First-principles data

Ga3BNAs3 in Cm, (010) surface, 3.7 Å film; PET-OMat-S (machine-learned potential); γ_surf 0.14 J/m²
Y5GaGe3 in Cm; N12; density of states N(E) averaged over approximately E_F ± 0.4 eV 0.705 states/eV per atom
trigonal BaSi2 in P-3m1, Ni_i (q = 0), supercell of 54 atoms; r2SCAN; maximum host-atom displacement 0.601 angstrom
RuPt2NiAl4 in I4/mmm, Co substituting for Ni, 1 in 4; LDA; density of states N(E) averaged over approximately E_F ± 0.4 eV 0.347 states/eV per atom
LaSn in P21/m; r2SCAN; compression modulus 59 GPa
Hf4Co7Ge6 in Im-3m, Pt_Ge, substitution level 1/12; LDA (remark: doubtful: it includes the strain energy of another functional's geometry); substitutional energy 0.82 eV
Ag2SnTe3 in Cc, Sb_Te (site 3 of 3), 5.56% Sb doping; r2SCAN; lattice constant a 7.853 angstrom; b lattice parameter 13.66 angstrom; lattice parameter c 7.897 angstrom; ⟨d⟩ from the doped site to its 4 NNs 2.721 angstrom; relative change in mean atomic volume -0.432 %
Cs2ZnSi in Cmcm, neutral Cs vacancy, 32-atom cell; LDA (remark: doubtful: the moment doesn't fit the electron count, so bands are partly filled on this k-mesh); total magnetization of the cell 0.647 μ_B; highest spin magnetic moment among all atomic sites 0.107 μ_B
MgS in P63mc, (10-10) surface, 6.9 Å film; r2SCAN; γ_surf 0.71 J/m²
MgRu2Ge2 in I4/mmm, Ag_Ru, substitution level 1/10; r2SCAN+rVV10 (remark: doubtful: it includes the strain energy of another functional's geometry); substitutional energy 1.04 eV
Y10FeNiTe8 in P4/m; PBEsol (remark: doubtful: the cell and its end members may not have kept one structure); mixing energy relative to Y5NiTe4 and Y5FeTe4 in the I4/m structure 3.085 meV per atom
TiTaMo4 in Cmmm, (100) facet, 8.9-Å-thick slab; EAM (force field); γ_surf 2.00 J/m²
Mg2Co2Ge in C2/m, Zn_Ge, substitution level 1/6; PBEsol; density of states N(E) averaged over approximately E_F ± 0.4 eV 0.590 states/eV per atom
AgIn3 in P-6m2, (11-20) facet, 6.5-Å-thick slab; SCAN+rVV10 (remark: doubtful: it includes the strain energy of another functional's geometry); γ_surf 0.43 J/m²
D022 NbPd3 in I4/mmm; rev-vdW-DF2; density of states N(E) averaged over approximately E_F ± 0.4 eV 0.519 states/eV per atom
Cu2ZnSiS4 in Pc, Ge substituting for Si, 1 in 4; HISS; calculated widest band gap in the vicinity of the Fermi level 3.155 eV; calculated gap between the highest occupied and lowest unoccupied levels 3.155 eV [measured: undoped Cu2ZnSiS4 (phase not stated): optical gap 3.25 eV (300 K, unpolarized, absorption)]